First-principles data

* Si5C3 (Amm2), at 12 GPa: PBEsol+D3(BJ) density of states within about 0.2 eV of the Fermi level 0.271 states/eV per atom
* Cu2AsTe (P-6m2): mBEEF formation energy 0.0 eV/atom
* Ca2PdPt (Fm-3m): DFT (r2SCAN) density of states within about 0.2 eV of the Fermi level 0.223 states/eV per atom, Drude plasma energy (mean over directions) 3.527 eV, resistivity times mean free path, ρλ (mean over directions) 28.82 10⁻¹⁶ Ω m²
* Y4AsS3 (I4/mmm): DFT (r2SCAN) formation energy -2.2 eV/atom
* InGa3SbAs3 (Amm2), at 0.5 GPa: DFT (PBEsol) calculated band gap 0.0 eV
* TiRuGe (P-62m): SOGGA volume 15 Å³/atom
* Ca3VO4 (P2/c): HISS net magnetic moment 0.0 μB/atom
* In3SbSeS (Cmcm): HISS+SOC calculated band gap 0.0 eV
* NbTaS3Se (P3m1): rVV10 formation energy -1.0 eV/atom
* AlGa5N6 (R3): mBJ mean electron effective mass 0.26 m_e
* In4As3Sb (R3m): optPBE-vdW volume 32 Å³/atom
* GaPS2Se2 (C2): PET-OMat-S+D3(BJ) (machine-learned potential) (remark: without LO-TO splitting) highest zone-center phonon frequency 517 cm-1
* SrCu3Zn2 (P6/mmm), on the lattice of SrRh3Zn2: DFT (r2SCAN) phonon-limited resistivity at 300 K 9 μΩ cm
* Al4NAsSb2 (R3m): PET-OMAD-S (machine-learned potential) lowest optical phonon at the zone centre (negative if imaginary) 21.95 cm⁻¹
* LaNbS4 (P2/c): DFT (r2SCAN) static dielectric constant 21
* Ca2NI (P63/mmc), +3% biaxial strain in the (10-10) plane, other dimensions held: DFT (r2SCAN) mean distance to the nearest neighbour 2.709 Å, shortest distance from Ca to its first shell of neighbours 2.491 Å, longest distance from Ca to its first shell of neighbours 2.559 Å
* CaSnTe2 (R-3m): rSCAN calculated band gap 1.3 eV
* Mg2AgInSe4 (I-42m), at 2 GPa: DFT (r2SCAN) lowest optical phonon at the zone centre (negative if imaginary) 40.89 cm⁻¹, mean electronic relative permittivity 5.603, long-wavelength refractive index (mean over directions) 2.367
* MnRh2Sb (Fm-3m), on the lattice of MnCo2Sb: DFT (r2SCAN) net magnetic moment 1.2 μB/atom
* Sc2InAlN4 (P3m1): DFT (r2SCAN) static dielectric constant 12
* BaIrSiO6 (P312): PBEsol+SOC net magnetic moment 0.1 μB/atom
* PNO (I212121), +1% biaxial strain in the (010) plane: DFT (PBEsol) volume 13 Å³/atom
* Ga2B6N5P3 (P3m1), on the lattice of Al2B6N5P3: HLE17 calculated smallest direct gap 0.996 eV
* KBiSTe (R3m): rSCAN calculated smallest direct gap 1.802 eV